Calculated properties

With LAK on r²SCAN geometries, we obtain for an In atom (with a share of the trapped electrons; neighbours O at 2.07, 2.13, 2.15 and 2.45 Å; nearest metal In at 2.91 Å; 2.76 Å from the defect) at interstitial H (charge -1; as a hydroxyl; nearest metals Ga at 2.7 Å, Ga at 2.7 Å, In at 2.8 Å, In at 2.8 Å and Ga at 3.2 Å) in amorphous In-Ga oxide (In:Ga = 3:1) (remark: such values missed their lab check, which had only other elements; a learned potential made the glass; metals trap two of the electrons, and in HSE06 such forms are almost never as stable as charge +1; includes a lasting rearrangement of the glass) a ¹¹⁵In NMR quadrupolar coupling parameter C_Q of 227 MHz and a η$_Q$ of 0.72.